- ZrSnS4 (I-4): DFT-PBEsol (remark: doubtful) hole mass (harmonic mean over directions) 1.037 m_e
- beta-Li<sub>3</sub>N (P6<sub>3</sub>/mmc, hexagonal): TASK hole mass (harmonic mean over directions) 1.249 m_e
- ScInN<sub>2</sub> (R-3m, rhombohedral), +1.8% shear strain between [0001] and [1-100]: DFT-PBE hole mass (harmonic mean over directions) 0.414 m_e, energy relative to the unstrained cell 0.946 meV/atom, shear stress 1.361 GPa
- zinc-blende CdTe (F-43m), -0.5% biaxial strain in the (001) plane: GLLB-SC hole mass (harmonic mean over directions) 0.198 m_e; vs measured: unstrained CdTe (F-43m): hole mass 0.72 m_e
- Na3As-type Na<sub>3</sub>Sb, +2% biaxial strain in the (0001) plane: DFT-PBEsol hole mass (harmonic mean over directions) 0.166 m_e, energy relative to the unstrained cell 2.745 meV/atom, mean in-plane stress, positive in tension 1.069 GPa
- RbN<sub>3</sub> (P4/mmm, tetragonal): SCAN hole mass (harmonic mean over directions) 2.132 m_e
- antifluorite Na<sub>2</sub>Te: PBEsol+D3 hole mass (harmonic mean over directions) 0.624 m_e
- β-NaN<sub>3</sub>: DFT-PBEsol hole mass (harmonic mean over directions) 2.232 m_e, elastic constant C11 34.58 GPa, elastic constant C12 12.62 GPa, elastic constant C13 20.32 GPa, elastic constant C33 94.34 GPa
- BeZnS2 (P-4m2), -2.4% uniaxial strain along [100]: DFT-r2SCAN hole mass (harmonic mean over directions) 0.460 m_e
- B6P (R-3m), -1.2% biaxial strain in the (0001) plane: DFT-PBEsol hole mass (harmonic mean over directions) 0.740 m_e, energy relative to the unstrained cell 4.919 meV/atom, mean in-plane stress, positive in tension -6.790 GPa
- GeSiC2 (P-6m2), -2% uniaxial strain along [1-100]: DFT (LDA) (remark: doubtful) hole mass (harmonic mean over directions) 0.484 m_e
- fluorite CaF<sub>2</sub>: RPBE hole mass (harmonic mean over directions) 2.161 m_e